With PBE+D2, we obtain for aluminum nitride (AlN) (uniaxial strain ∥ [0001]: +1%) a hole mass (harmonic mean over directions) of 0.746 m_e, an energy relative to the unstrained cell of 1.122 meV/atom and a uniaxial stress, positive in tension of 3.502 GPa.